First-principles data

chlorine-functionalized SiO₂(101) in the α-cristobalite phase with 4.9 Cl per nm², RuO4 adsorbed, in-plane cell area 1.63 nm² by r2SCAN+rVV10 -> shortest oxygen–silicon distance, from the molecule to the surface 3.14 Å, net Bader charge of the adsorbed molecule -0.03 e
Si(110) slab with one H adsorbed on each Si atom of the top layer, tricarbonyl(trimethylenemethane)ruthenium adsorbed, in-plane cell area 1.25 nm² by r2SCAN+rVV10 -> shortest oxygen–silicon distance, from the molecule to the surface 3.54 Å